DFT results

With DFT-LDA, we obtain for the (100) surface of NaAg4Br5 [C2/m] (17.9 Å film) (remark: doubtful: it includes the strain energy of another functional's geometry) an E_surf of 0.34 J/m².
Calculations on a neutral W monovacancy in h-tungstic oxide [P6/mmm] (24-atom simulation cell) with GGA-PBEsol (remark: doubtful: the moment doesn't fit the electron count, so bands are partly filled on this k-mesh) yield a net magnetic moment of the simulation cell (spin only) of 2.667 μ_B and a largest on-site spin moment of 0.278 μ_B.
With PW91, we obtain for a neutral Ni monovacancy in NiTiSi2 [P4/mmm] (32-atom simulation cell) a near-Fermi-level density of states (DOS, window half-width ≈ 0.4 eV) of 0.476 states/eV per atom.
Calculations on a 2D sheet of Ga2In2SSe3 [Cm] (2-layer slab) with r2SCAN+D3(BJ) yield a cleaving energy of 0.27 J/m².
Calculations on a (001)-oriented surface of C54 titanium disilicide (thickness t = 6.4 Å) with GGA-PBE yield a near-Fermi-level density of states (DOS, window half-width ≈ 0.2 eV) of 0.921 states/eV per atom.
With DFT-LDA, we obtain for a (0001)-oriented surface of ilmenite magnesium metastannate (thickness t = 9.4 Å) a theoretical direct band gap of 3.165 eV.
With vdW-DF-C09, we obtain for a (010)-oriented surface of TiZr2HfN2 [Amm2] (thickness t = 11.5 Å) a work function Φ of 2.75 eV.
Calculations on a (110)-oriented surface of ordered TiGa0.5Al0.5 [Pmmm] (thickness t = 11.6 Å) with r²SCAN yield a near-Fermi-level density of states (DOS, window half-width ≈ 0.2 eV) of 0.938 states/eV per atom.
Calculations on a 2D sheet of titanium(IV) sulfide (TiS2) [P-3m1] (5-layer slab) with DFT-LDA yield a cleaving energy of 0.43 J/m².
Calculations on Al3GaPSb2As [Pm] with GGA-PBE yield an E_f of -0.29 eV atom⁻¹.
With GGA-PBE, we obtain for the (0001) surface of corundum-type In2O3 [R-3c] (7.3 Å film) an ionisation energy of 6.77 eV. When In2O3 (Ia-3) is measured, the ionisation energy is 8.15 eV.
Calculations on a sheet of In5GaSe6 [Cm] (1 layer) with r2SCAN+D3(BJ) (remark: doubtful) yield an ionisation energy of 6.12 eV.
With GGA-PBEsol, we obtain for a (001)-oriented surface of orthorhombic platinum silicide (thickness t = 8.9 Å) an E_surf of 1.75 J/m².
With PET-OMat-S (machine-learned potential), we obtain for TiZr3Hf2Y2 [Fmm2] a volume per atom of 24.2 A^3/atom.
With PBE+D3(BJ), we obtain for a 2D sheet of Zn2PBr [R3m] (2-layer slab) (remark: doubtful: the gap is so narrow that the bands may be crossed or inverted) a theoretical VBM–CBM gap of 0.09 eV.
Calculations on Ga2SbP [P-4m2] with PET-MAD-S 1.6 (machine-learned potential) yield a bulk modulus of 61 GPa.
With GGA-PBE, we obtain for a N-on-O substitution (site 1 of 2) in ZrHfSi2O8 [I-4] (sublattice concentration 1/16) a lattice constant a of 4.778 Å, a lattice parameter c of 10.62 Å, an average distance from the dopant site to its nearest neighbor of 1.741 Å and a change in average atomic volume of 0.828 %.
With GGA-PBEsol, we obtain for a (100)-oriented surface of IrWO4 [Cmmm] (thickness t = 13.1 Å) an E_surf of 1.80 J/m².
Calculations on a (110)-oriented surface of SnGeSSe [Pmc21] (thickness t = 14.6 Å) with HSE06@PBE yield an ionisation energy of 5.04 eV.
With GGA-PBEsol, we obtain for a 2D sheet of ordered In0.5Ga0.5S [P63mc] (1 monolayer) a theoretical VBM–CBM gap of 1.92 eV.
With GGA-PBE, we obtain for Ga5N2PSb2 [Cm] a density ρ of 5.520 g cm⁻³, an avg. NN distance rNN of 2.188 Å, a lattice constant a of 19.71 Å, a cell length b of 3.733 Å, a lattice parameter c of 5.540 Å and a conventional-cell β of 106.0 degrees.
With GGA-PBE, we obtain for the (110) surface of L10 AuAg [P4/mmm] (4.1 Å film) an E_surf of 0.89 J/m².
Calculations on AlSc2N3 [Cmcm] with PET-OMat-S (machine-learned potential) yield a lowest optical phonon frequency at Γ (imaginary shown as negative) of -58.12 cm^-1.
Calculations on C substituting for B in LiRhB2 [P-6m2] (1 in 12) with GGA-PBEsol (remark: doubtful: the average over energy may be far from the value at the Fermi level itself, and can even change the other way) yield a near-Fermi-level density of states (DOS, window half-width ≈ 0.4 eV) of 0.365 states/eV per atom.
Calculations on the (010) surface of FePdNi [Imm2] (5.3 Å film) with BLYP (remark: doubtful: it includes the strain energy of another functional's geometry) yield an E_surf of 1.62 J/m².
Calculations on Nb5Se2S2 [C2/m] with GGA-PBEsol yield a lattice constant a of 13.58 Å, a cell length b of 3.343 Å, a lattice parameter c of 9.461 Å, a density ρ of 7.265 g cm⁻³, an avg. NN distance rNN of 2.524 Å and a conventional-cell β of 133.0 degrees.
Calculations on the (110) surface of beta-Sn [I41/amd] (8.2 Å film) with MACE-MPA-0 (machine-learned potential) yield an E_surf of 0.46 J/m². Measurements on Sn (I41/amd) find a mean surface energy of 0.68 J/m² (polycrystal).
With GGA-PBE, we obtain for the (11-20) surface of TlBiSeTe [R3m] (8.7 Å film) (remark: doubtful: it includes the strain energy of another functional's geometry) an E_surf of 0.24 J/m².
With AM05, we obtain for a neutral Mo monovacancy in ordered W0.5Mo0.5Si2 [Cmmm] (36-atom supercell, elemental reference states) (remark: doubtful: it includes the strain energy of another functional's geometry) an E_f of 4.01 eV.
Calculations on the (100) surface of monoclinic AlNbO4 [C2/m] (5.8 Å film) with GGA-PBE yield an avg. NN distance rNN of 1.856 Å, a geometric slab thickness excluding atomic radii of 4.085 Å and a minimum atomic pair distance r_min of 1.820 Å.
Calculations on a (110) film of MoNi (about 11 Å thick ({100} on the underlying cubic axes), with Co for the outermost Ni) with GGA-PBEsol yield a work function Φ of 4.48 eV.
Calculations on a 2D sheet of ordered InSe0.5S0.5 [Pm] (1 monolayer) with DFT-LDA yield a theoretical direct band gap of 1.646 eV.